Crystal & Space group & Case & Functional & Remark & Result \\
\hline
Al2GaP2As & I4mm & - & DFT (LDA) & - & volume per atom 16.7 Å^3/atom \\
Br₆SnTi & C2/m & - & rev-vdW-DF2 & doubtful & m_e* 0.96 m0 \\
Co3Si & Cmcm & - & PET-OMat-S (machine-learned potential) & - & ΔE relative to P63/mmc -60.85 meV atom⁻¹ \\
CuO₄Sn₃ & P4mm & (001) plane strained biaxially by -2% & r²SCAN+rVV10 & - & volume per atom 15.8 Å^3/atom \\
BaSr₂Te₄Zn & P2/m & - & optB88-vdW & - & m_e* 0.10 m0 \\
Ir₃La₄Zn & Pmm2 & +1.5% strain applied along the [100] axis & PET-MAD-S 1.6 (machine-learned potential) & - & E_strained − E_unstrained 0.908 meV atom⁻¹; axial stress under uniaxial loading (tensile positive) 0.783 GPa \\
B₅N₂PSb₂ & Imm2 & - & BLYP & - & volume per atom 12.3 Å^3/atom \\
TlGeTe3 & P21/m & at 1.5 GPa & DFT-r2SCAN & doubtful: the cells may differ in a second way, such as a distortion that only some of them made, so their differences needn't come from the stated change & density of states within about 0.2 eV of the Fermi energy 0.365 states/eV per atom \\
Pb3CdS2Se2 & R3m & - & DFT-HSE06 & - & formation energy from the elements -0.57 eV per atom \\
CoFe₁₄Ni & I4/mmm & (001) plane strained biaxially by +1% & DFT-PBEsol & - & lattice parameter a 5.654 Å; lattice constant c 11.10 Å; mass per unit volume 8.417 g cm⁻³; average nearest-neighbour interatomic distance 2.427 Å; shortest Ni–X distance (X in the first shell) 2.448 Å; largest Ni–ligand distance in the first coordination shell 2.448 Å \\
BaMg₂O₇Si₂ & C2/c & - & AK13 & doubtful & hole effective mass (harmonic mean over directions) 7.190 m0 \\
CoNiSn₂Sr & P4/nmm & (001) plane strained biaxially by +1% & CHGNet 0.3.0 (machine-learned potential) & - & E_strained − E_unstrained 0.867 meV atom⁻¹; mean in-plane stress σ_∥ (positive = tensile) 0.699 GPa \\